First-principles data

Formula & Case & Method & Remark & F 1s binding energy (referenced to the vacuum level of the adsorbate-free surface, calibrated to one measured line) [eV] \\
\hline
amorphous SiO2 with 4.1 OH per nm² & F atom (in a molecule with no bond to the surface; bonded to C; F-C 1.31 Å; one of 4 alike) of intact adsorbed hexafluorobutadiene, coverage 0.69 per nm² & PBEsol ΔSCF on r2SCAN+rVV10 geometries & its lab check passed, but had no case like this; one small patch, and a learned potential made the glass; the surface is metastable, as it has a lower form & 693.89 \\
pristine ($\bar{1}$11) facet of m-HfO$_{2}$ & F atom (bonded to Mo, and to Hf of the surface; one of 3 alike) of intact adsorbed MoF6, surface coverage 0.76 nm⁻² & r2SCAN ΔSCF on r2SCAN+rVV10 geometries & its lab check passed, but had no case like this; at best metastable, as a reacted form is lower & 690.83 \\
clean (0001)-oriented α-Al$_{2}$O$_{3}$ surface & F atom (bonded to C, and to Al of the surface) of intact adsorbed CF4, surface coverage 0.73 nm⁻² & r2SCAN ΔSCF on r2SCAN+rVV10 geometries & its lab check passed, but had no case like this & 695.23 \\